DFT results

crystal & symmetry & functional & electron work function for the energetically most favorable surface orientation and termination [eV] \\
\hline
La5Ni2Rh3 & Immm, orthorhombic & r2SCAN+rVV10 & 2.48 \\